Q: What does HSE06 on r²SCAN geometries give for an H atom (neighbours Zn at 1.79 Å (which has 4 O), In at 2.06 Å (4 O); nearest O at 2.43 and 2.52 Å) with the most spin in its sphere at interstitial H (charge 0; as H on metal; nearest metals Zn at 1.8 Å, In at 2.1 Å, In at 2.7 Å, Ga at 3.2 Å and In at 3.5 Å) in a-InGaZnO4 (cooling rate 270 K/ps) (remark: a learned potential made the glass; the structure isn't a minimum in HSE06; this form is never the stable one in HSE06)?
A: The l = 0 component of the spin population in the atom's PAW augmentation sphere is 0.207 electrons.